First-principles data

the gas-phase reaction RuH2(CO)4 → RuH(CO)4 + H; ωB97M-V//PBE0-D3(BJ) (remark: not checked against measurements); bond dissociation enthalpy at 298 K: 309.6 kJ/mol; Gibbs energy of reaction at 298 K and 1 bar: 272 kJ/mol; Gibbs energy of reaction at 500 K and 1 bar: 247 kJ/mol; Gibbs energy of reaction at 700 K and 1 bar: 220 kJ/mol
gas-phase reaction MoF4Cl → MoF4 + Cl; PBE0-D3(BJ); bond dissociation enthalpy at 298 K: 262.3 kJ/mol; reaction entropy at 298 K and 1 bar: 140 J/(mol K)
gas-phase reaction Sn(vinyl)4 → Sn(vinyl)3 + vinyl; ωB97M-V//PBE0-D3(BJ) (remark: not checked against measurements); bond dissociation enthalpy at 298 K: 319.6 kJ/mol; Gibbs energy of reaction at 298 K and 1 bar: 268 kJ/mol; Gibbs energy of reaction at 500 K and 1 bar: 232 kJ/mol; Gibbs energy of reaction at 700 K and 1 bar: 195 kJ/mol
the gas-phase reaction AlH2(OtBu) → AlH(OtBu) + H; PBE0-D3(BJ) (remark: not checked against measurements); bond dissociation enthalpy at 298 K: 331.4 kJ/mol; reaction entropy at 298 K and 1 bar: 119 J/(mol K)
gas-phase reaction SbCl3(C2H4) → SbCl3 + C2H4; ωB97M-V//PBE0-D3(BJ) (remark: not checked against measurements; a ligand is only loosely held); bond dissociation enthalpy at 298 K: 14.6 kJ/mol; Gibbs energy of reaction at 298 K and 1 bar: -19 kJ/mol; Gibbs energy of reaction at 500 K and 1 bar: -45 kJ/mol; Gibbs energy of reaction at 700 K and 1 bar: -71 kJ/mol
the gas-phase reaction Sn(CF3)4 → Sn(CF3)3 + CF3; ωB97M-V//PBE0-D3(BJ); bond dissociation enthalpy at 298 K: 258.5 kJ/mol; Gibbs energy of reaction at 298 K and 1 bar: 201 kJ/mol; Gibbs energy of reaction at 500 K and 1 bar: 159 kJ/mol; Gibbs energy of reaction at 700 K and 1 bar: 118 kJ/mol
gas-phase reaction InBr2 → InBr + Br; ωB97M(2)//PBE0-D3(BJ) (remark: not checked against measurements); bond dissociation enthalpy at 298 K: 138.8 kJ/mol
gas-phase reaction ScCl3(NCMe) → ScCl3 + MeCN, NCMe: acetonitrile; CCSD(T)//PBE0-D3(BJ) (remark: not checked against measurements); bond dissociation enthalpy at 298 K: 140.0 kJ/mol
gas-phase reaction Nb(OMe)5 → Nb(OMe)4 + OMe; CCSD(T)//PBE0-D3(BJ) (remark: not checked against measurements); bond dissociation enthalpy at 298 K: 388.0 kJ/mol
gas-phase reaction InCl2(Me-amd) → InCl(Me-amd) + Cl, Me-amd: N,N'-dimethylacetamidinato; r²SCAN-D4//PBE0-D3(BJ) (remark: not checked against measurements); bond dissociation enthalpy at 298 K: 387.2 kJ/mol
gas-phase reaction ZrCl3(NHiPr) → ZrCl3 + NHiPr; ωB97M-V//PBE0-D3(BJ) (remark: not checked against measurements); bond dissociation enthalpy at 298 K: 399.6 kJ/mol; Gibbs energy of reaction at 298 K and 1 bar: 344 kJ/mol; Gibbs energy of reaction at 500 K and 1 bar: 304 kJ/mol; Gibbs energy of reaction at 700 K and 1 bar: 265 kJ/mol
gas-phase reaction Si(CH2Ph)(NMe2)3 → Si(NMe2)3 + CH2Ph; r²SCAN-D4//PBE0-D3(BJ); bond dissociation enthalpy at 298 K: 296.5 kJ/mol
the gas-phase reaction HfF4(C2H4) → HfF4 + C2H4; PBE0-D3(BJ) (remark: not checked against measurements); bond dissociation enthalpy at 298 K: 29.4 kJ/mol; reaction entropy at 298 K and 1 bar: 119 J/(mol K)
gas-phase reaction MgCl(NHMe) → MgCl + NHMe; ωB97M(2)//PBE0-D3(BJ) (remark: not checked against measurements); bond dissociation enthalpy at 298 K: 297.7 kJ/mol
the gas-phase reaction SiMe3Et → SiMe3 + Et; PBE0-D3(BJ); bond dissociation enthalpy at 298 K: 350.9 kJ/mol; reaction entropy at 298 K and 1 bar: 187 J/(mol K)
the gas-phase reaction WO2(NEt2)2 → WO2(NEt2) + NEt2; CCSD(T)//PBE0-D3(BJ) (remark: not checked against measurements); bond dissociation enthalpy at 298 K: 371.6 kJ/mol
gas-phase reaction ReCp(C2Me2)(CO)2 → ReCp(C2Me2)(CO) + CO, C2Me2: 2-butyne; CCSD(T)//PBE0-D3(BJ) (remark: not checked against measurements); bond dissociation enthalpy at 298 K: 136.7 kJ/mol
gas-phase reaction GeH2Cl2 → GeH2Cl + Cl; r²SCAN-D4//PBE0-D3(BJ); bond dissociation enthalpy at 298 K: 392.2 kJ/mol
the gas-phase reaction Ga(NH2)2(NMe2) → Ga(NH2)(NMe2) + NH2; CCSD(T)//PBE0-D3(BJ) (remark: not checked against measurements); bond dissociation enthalpy at 298 K: 377.4 kJ/mol
gas-phase reaction IrCp(CO)(PH3) → IrCp(CO) + PH3; ωB97M(2)//PBE0-D3(BJ) (remark: not checked against measurements; a ground state's spin is unsure); bond dissociation enthalpy at 298 K: 262.2 kJ/mol
gas-phase reaction InCl3(NH2Me) → InCl3 + MeNH2; ωB97M-V//PBE0-D3(BJ) (remark: this method missed its lab check); bond dissociation enthalpy at 298 K: 135.8 kJ/mol; Gibbs energy of reaction at 298 K and 1 bar: 92 kJ/mol; Gibbs energy of reaction at 500 K and 1 bar: 60 kJ/mol; Gibbs energy of reaction at 700 K and 1 bar: 28 kJ/mol
gas-phase reaction Ti(CH2SiMe3)(NMe2)3 → Ti(NMe2)3 + CH2SiMe3; PBE0-D3(BJ); bond dissociation enthalpy at 298 K: 273.2 kJ/mol; reaction entropy at 298 K and 1 bar: 211 J/(mol K)
gas-phase reaction GaCl(NMe2)2 → GaCl(NMe2) + NMe2; PBE0-D3(BJ) (remark: not checked against measurements); bond dissociation enthalpy at 298 K: 289.5 kJ/mol; reaction entropy at 298 K and 1 bar: 192 J/(mol K)
gas-phase reaction GeHEt3 → GeEt3 + H; ωB97M-V//PBE0-D3(BJ); bond dissociation enthalpy at 298 K: 355.5 kJ/mol; Gibbs energy of reaction at 298 K and 1 bar: 320 kJ/mol; Gibbs energy of reaction at 500 K and 1 bar: 295 kJ/mol; Gibbs energy of reaction at 700 K and 1 bar: 270 kJ/mol